crystal & space group & functional & longest Zr bond length in the first coordination shell [Å] \\
\hline
Al₃Au₃ScZr₂ & Amm2 & r²SCAN & 3.566 \\